{"formula": "LiTlSr2O4", "sg": "#10", "xc": "r²SCAN", "magnetic moment per atom [μB per atom]": 0.00}
{"formula": "Cs2TlSbCl6", "sg": "C2/m", "xc": "r2SCAN+rVV10", "magnetic moment per atom [μB per atom]": 0.00}
{"formula": "Rb2FeF6", "sg": "#139", "xc": "r²SCAN", "magnetic moment per atom [μB per atom]": 0.44}
{"formula": "SrEuSe2", "sg": "#141", "xc": "r²SCAN", "magnetic moment per atom [μB per atom]": 1.75}
{"formula": "Li3Fe5VF18", "sg": "#150", "xc": "r2SCAN+U", "magnetic moment per atom [μB per atom]": 0.74}
{"formula": "SrBiSbO6", "sg": "#149", "xc": "r²SCAN", "magnetic moment per atom [μB per atom]": 0.00}
{"formula": "NaCdSb", "sg": "#194", "xc": "HSEsol", "magnetic moment per atom [μB per atom]": 0.00}
{"formula": "Na2MnSe3", "sg": "C2/m", "xc": "r²SCAN", "magnetic moment per atom [μB per atom]": 0.00}
{"formula": "Sc2Ir5GaB2", "sg": "#127", "xc": "PBE", "magnetic moment per atom [μB per atom]": 0.00}
{"formula": "KAlICl3", "sg": "#33", "xc": "r²SCAN", "magnetic moment per atom [μB per atom]": 0.00}
{"formula": "CsAgRu2O6", "sg": "#162", "xc": "r2SCAN+rVV10", "magnetic moment per atom [μB per atom]": 0.00}
{"formula": "CaNiF5", "sg": "#71", "xc": "r2SCAN+U", "magnetic moment per atom [μB per atom]": 0.00}